Simulation summary

* (100) surface of molybdenum, initially bare, with 10.1 sulfur atoms added per square nanometer, recoil ejection of S from the surface, outermost S atom with 4 S-Mo bonds to the surface, recoil along the outward surface normal, 0.79 nm² cell, 0 K: r²SCAN+rVV10 on r²SCAN geometries (remark: the same calculation in r2SCAN missed its lab check on differences between elements' cohesive energies) vertical dissociation energy for removing a neutral sulfur atom at fixed geometry 5.64 eV
* rearranged form of bare monoclinic HfO2(001), then modified (added HCl: 5.7 per nm²), recoil ejection of HfCl2 from the surface, outward kick normal to the surface on all of HfCl2 including shared ligands, 5 Hf-O and 1 Cl-Hf bonds to the surface, Hf 2.20 Å below the highest atom, A = 1.06 nm², T = 0 K: r²SCAN+rVV10 on r²SCAN geometries (remark: not checked against measurements) energy to remove a neutral HfCl2 fragment to infinity without any relaxation 17.94 eV
* H/Si0.5Ge0.5(100)-(2×1) at a coverage of 1 H per dimer atom, recoil ejection of Si from the surface, kick along the outward normal to the Si atom, which has 3 Si-Ge and 1 Si-Si bonds to the surface and lies 2.69 Å below the highest atom, 1.22 nm² cell at 0 K: PBEsol on r²SCAN geometries (remark: not checked against measurements) vertical dissociation energy for removing a neutral silicon atom at fixed geometry 8.59 eV